We ran DFT (PBE) on Ni6MnO8 (R-3m) (remark: doubtful) and found that its magnetic moment is 0.0 μB per atom.